First-principles data

Q: What does r2SCAN give for an O atom (bonded to 2 In, 1 Ga and 1 Zn; 3.27 Å from the defect) at an O vacancy (charge +2; the missing O was bonded to 1 In, 1 Ga and 1 Zn; nearest metals Zn at 1.7 Å, In at 2.3 Å, Ga at 2.3 Å, Ga at 3.3 Å and Zn at 3.5 Å) in reduced-density amorphous InGaZnO$_4$ (ρ = 4.75 g cm⁻³) (remark: such values missed their lab check; a learned potential made the glass; the sign means little, as η is near 1)?
A: The C_Q (e²qQ/h) of ¹⁷O is 2.54 MHz and the EFG asymmetry parameter η is 0.94.